{"formula": "gas-phase oxidative addition of NH3 to Ir(acac) giving IrH(acac)(NH2)", "case": "acac: acetylacetonate", "xc": "transition-state theory with Eckart tunneling on ωB97M-V//ωB97X-D3(BJ)", "remark": "this method missed its lab check on rates; in ωB97M-V at 300 °C it's limited by collisions, so only an upper bound; overstated, as the saddle lies below the reactants; may be far slower at low pressure", "log10 of the per-collision reaction probability at 100 °C in the high-pressure limit": 0.0, "log10 of the per-collision reaction probability at 200 °C in the high-pressure limit": 0.0, "log10 of the per-collision reaction probability at 300 °C in the high-pressure limit": 0.0, "log10 of the per-collision reaction probability at 400 °C in the high-pressure limit": 0.0}
{"formula": "isolated neutral Cl–Mo atom pair", "case": "ΔE = E_pair − ΣE_atom, lowest electronic state identified", "xc": "scalar-relativistic PBE0", "remark": "not checked against measurements", "pair interaction energy at an interatomic distance of 2 Å [eV]": -2.932}